Simulation summary

Calculations on the gas-phase reaction Al(CH3CH2CH2CH2)(CH3)2 → Al(C2H4)(CH3)2 + C2H5 with r2SCAN-D4//PBE0-D3(BJ) (remark: not checked against measurements) yield a reaction enthalpy at 298 K of 274.9 kJ/mol.
With PBE0-D3(BJ), we obtain for the gas-phase reaction SiCl3OH → SiCl2O + HCl (remark: not checked against measurements) a reaction enthalpy at 298 K of 288.5 kJ/mol and a reaction entropy at 298 K and 1 bar of 137 J/(mol K).
With r2SCAN+rVV10//PBE0-D3(BJ), we obtain for the gas-phase reaction CH3CHCHCCH → CH2CCHCCH + H2 (remark: not checked against measurements) a reaction enthalpy at 298 K of 182.6 kJ/mol.
Calculations on the gas-phase reaction Rh(cod)Cp → Rh(cyclo[CH2CH2CHCHCH2CHCHCH]) + CpH (cod: 1,5-cyclooctadiene) with r2SCAN-D4//PBE0-D3(BJ) (remark: not checked against measurements; a ground state's spin is unsure) yield a reaction enthalpy at 298 K of 380.2 kJ/mol.
With r2SCAN-D4//ωB97X-D3(BJ), we obtain for the gas-phase formation of Ta(HCOO)Cl4 and HCl from TaCl5 and HCOOH by protonolysis (remark: the same calculation in ωB97M-V missed its lab check on transition metals' reaction enthalpies) a reaction enthalpy at 298 K of -23.3 kJ/mol.
Calculations on the gas-phase reaction GeH3(iBu) → GeH4 + Me2C=CH2 with ωB97M(2)//PBE0-D3(BJ) (remark: not checked against measurements) yield a reaction enthalpy at 298 K of 92.0 kJ/mol.
Calculations on the gas-phase reaction MoOCl3 + H2 → Mo(O)HCl2 + HCl with PBE0-D3(BJ) (remark: not checked against measurements) yield a reaction enthalpy at 298 K of 79.7 kJ/mol and a reaction entropy at 298 K and 1 bar of 24 J/(mol K).
Calculations on the gas-phase reaction Si(nPr)(OMe)3 + NH3 → Si(nPr)(NH2)(OMe)2 + MeOH with PBE0-D3(BJ) (remark: not checked against measurements) yield a reaction enthalpy at 298 K of 44.1 kJ/mol and a reaction entropy at 298 K and 1 bar of 20 J/(mol K).
With ωB97M(2)//PBE0-D3(BJ), we obtain for the gas-phase reaction Si(NMe2)4 + H2S → Si(NMe2)3(SH) + HNMe2 (remark: not checked against measurements) a reaction enthalpy at 298 K of 4.8 kJ/mol.
Calculations on the gas-phase reaction Pt(CH3)2(cod) → Pt(cyclo[CH2CH2CHCHCH2CHCHCH])(CH3) + CH4 (cod: 1,5-cyclooctadiene) with ωB97M(2)//PBE0-D3(BJ) (remark: not checked against measurements) yield a reaction enthalpy at 298 K of 111.9 kJ/mol.
Calculations on the gas-phase formation of MoClF5 and HF from MoF6 and HCl by protonolysis with CCSD(T)//ωB97X-D3(BJ) (remark: the same calculation in ωB97M-V missed its lab check on transition metals' reaction enthalpies) yield a reaction enthalpy at 298 K of 25.5 kJ/mol.
With ωB97M-V//ωB97X-D3(BJ), we obtain for the gas-phase reaction Si(OCH3)3(CH2CH2CH3) + SiH(OSiH3)3 → Si(OCH3)2(CH2CH2CH3)(Si(OSiH3)3) + CH3OH (second reactant: a molecular model of a hydride; surface modeled: silica) (remark: not checked against measurements) a reaction enthalpy at 298 K of 136.4 kJ/mol, a Gibbs energy of reaction at 100 °C and 1 bar of 141.1 kJ/mol, a Gibbs energy of reaction at 200 °C and 1 bar of 142.4 kJ/mol, a Gibbs energy of reaction at 300 °C and 1 bar of 143.7 kJ/mol and a Gibbs energy of reaction at 400 °C and 1 bar of 144.9 kJ/mol.
With CCSD(T)//ωB97X-D3(BJ), we obtain for the gas-phase silylation Ga(C2H5)3 + SiH4 → Ga(C2H5)2(SiH3) + C2H6 (remark: not checked against measurements) a reaction enthalpy at 298 K of -27.9 kJ/mol.
With ωB97M-V//ωB97X-D3(BJ), we obtain for the gas-phase reaction Al(CH3CH(CH3)O)(CH3)2 + SiH3NHSiH3 → Al(N(SiH3)2)(CH3)2 + CH3CH(CH3)OH (second reactant: a molecular model of an imide bridge; surface modeled: silicon nitride) (remark: not checked against measurements) a reaction enthalpy at 298 K of 31.0 kJ/mol, a Gibbs energy of reaction at 100 °C and 1 bar of 35.6 kJ/mol, a Gibbs energy of reaction at 200 °C and 1 bar of 35.7 kJ/mol, a Gibbs energy of reaction at 300 °C and 1 bar of 35.6 kJ/mol and a Gibbs energy of reaction at 400 °C and 1 bar of 35.3 kJ/mol.
With r2SCAN-D4//PBE0-D3(BJ), we obtain for the gas-phase reaction InCl3 + HF → InFCl2 + HCl (remark: not checked against measurements) a reaction enthalpy at 298 K of 50.0 kJ/mol.
With rev-vdW-DF2//PBE0-D3(BJ), we obtain for the gas-phase reaction CH2NCCH → CH2N + CHC (remark: not checked against measurements) a reaction enthalpy at 298 K of 466.5 kJ/mol.
With ωB97M-V//ωB97X-D3(BJ), we obtain for the gas-phase silylation reaction WCl5 + SiHCl3 → W(SiCl3)Cl4 + HCl (remark: not checked against measurements; strong spin-orbit coupling is left out) a reaction enthalpy at 298 K of 72.4 kJ/mol, a Gibbs energy of reaction at 100 °C and 1 bar of 80.1 kJ/mol, a Gibbs energy of reaction at 200 °C and 1 bar of 82.4 kJ/mol, a Gibbs energy of reaction at 300 °C and 1 bar of 84.6 kJ/mol and a Gibbs energy of reaction at 400 °C and 1 bar of 86.8 kJ/mol.
Calculations on the gas-phase reaction SeH(NiPr2) → Se + HNiPr2 with ωB97M(2)//PBE0-D3(BJ) (remark: not checked against measurements) yield a reaction enthalpy at 298 K of 118.1 kJ/mol.
Calculations on the gas-phase reaction CoF2 + SiH4 → CoHF + SiH3F with ωB97M-V//PBE0-D3(BJ) (remark: not checked against measurements) yield a reaction enthalpy at 298 K of -12.2 kJ/mol, a Gibbs energy of reaction at 298 K and 1 bar of -17 kJ/mol, a Gibbs energy of reaction at 500 K and 1 bar of -20 kJ/mol and a Gibbs energy of reaction at 700 K and 1 bar of -24 kJ/mol.
Calculations on the gas-phase reaction AlH(N(CH3)2)2 → AlH2(N(CH3)2) + CH3NCH2 with rev-vdW-DF2//PBE0-D3(BJ) (remark: the same calculation in ωB97M-V missed its lab check) yield a reaction enthalpy at 298 K of 157.1 kJ/mol.
Calculations on the gas-phase reaction YCp3 + H2O → YCp2(OH) + CpH with CCSD(T)//PBE0-D3(BJ) (remark: not checked against measurements) yield a reaction enthalpy at 298 K of 25.0 kJ/mol.
Calculations on the gas-phase reaction Zn(iPr-amd)2 + H2O → Zn(OH)(iPr-amd) + HiPr-amd (iPr-amd: N,N'-diisopropylacetamidinato) with ωB97M(2)//PBE0-D3(BJ) (remark: not checked against measurements) yield a reaction enthalpy at 298 K of 53.0 kJ/mol.
With CCSD(T)//PBE0-D3(BJ), we obtain for the gas-phase reaction GaMe2Et → GaHMe2 + C2H4 (remark: not checked against measurements) a reaction enthalpy at 298 K of 109.9 kJ/mol.
Calculations on the gas-phase silylation Cu(P(CH3)3)(acac) + SiH4 → Cu(P(CH3)3)(SiH3) + Hacac (Hacac: acetylacetone (enol), acac: acetylacetonate) with r2SCAN-D4//ωB97X-D3(BJ) (remark: not checked against measurements) yield a reaction enthalpy at 298 K of 92.0 kJ/mol.
With ωB97M(2)//PBE0-D3(BJ), we obtain for the gas-phase reaction Sn(iPr)(NMe2)3 + NH3 → Sn(NH2)(NMe2)3 + C3H8 (remark: not checked against measurements) a reaction enthalpy at 298 K of -22.5 kJ/mol.
Calculations on the gas-phase reaction CH3C(CH2)CH3 → CH3CCH2 + CH3 with RPBE//PBE0-D3(BJ) (remark: not checked against measurements) yield a reaction enthalpy at 298 K of 367.9 kJ/mol.
Calculations on the gas-phase reaction Al(acac)I2 → Al(CH3C(O)CHC(CH2)O)I2 + H (acac: acetylacetonate) with RPBE//PBE0-D3(BJ) (remark: not checked against measurements) yield a reaction enthalpy at 298 K of 359.1 kJ/mol.
With PW6B95-D3(BJ)//ωB97X-D3(BJ), we obtain for the gas-phase formation of SiI(CH3)3 and HCl from SiCl(CH3)3 and HI by protonolysis a reaction enthalpy at 298 K of 15.5 kJ/mol.
With PBE0-D3(BJ)//ωB97X-D3(BJ), we obtain for the gas-phase abstraction SiH(N(CH3)2)3 + H → Si(N(CH3)2)3 + H2 a reaction enthalpy at 298 K of -40.6 kJ/mol.
Calculations on the gas-phase reaction BiH2(nPr) → BiH3 + propene with ωB97M-V//PBE0-D3(BJ) (remark: not checked against measurements) yield a reaction enthalpy at 298 K of 87.1 kJ/mol, a Gibbs energy of reaction at 298 K and 1 bar of 42 kJ/mol, a Gibbs energy of reaction at 500 K and 1 bar of 10 kJ/mol and a Gibbs energy of reaction at 700 K and 1 bar of -21 kJ/mol.
Calculations on the gas-phase ligand exchange RhCp(CO)2 + AlH3 → RhH(CO)2 + AlH2Cp with CCSD(T)//ωB97X-D3(BJ) (remark: not checked against measurements) yield a reaction enthalpy at 298 K of 116.7 kJ/mol.
Calculations on the gas-phase protolysis Cu(acac)2 + CH3OH → Cu(CH3O)(acac) + Hacac (Hacac: acetylacetone (enol), acac: acetylacetonate) with ωB97M-V//ωB97X-D3(BJ) (remark: this method missed its lab check on transition metals' reaction enthalpies) yield a reaction enthalpy at 298 K of 104.0 kJ/mol, a Gibbs energy of reaction at 100 °C and 1 bar of 87.4 kJ/mol, a Gibbs energy of reaction at 200 °C and 1 bar of 83.1 kJ/mol, a Gibbs energy of reaction at 300 °C and 1 bar of 78.9 kJ/mol and a Gibbs energy of reaction at 400 °C and 1 bar of 74.7 kJ/mol.